Crystal & Symmetry & Functional & Cell volume per atom [A^3/atom] \\
\hline
SnZnO3 & R-3c, No. 167 & PBEsol+U & 11.2 \\